Calculated properties

LAK predicts that Sr2Cu6P5 (I4/mmm) (r2SCAN structure) has an average Fermi velocity of 5.70 ×10⁵ m/s.
r2SCAN gives AuPb2 (I4/mcm) (r2SCAN structure) an average Fermi velocity of 10.1 ×10⁵ m/s.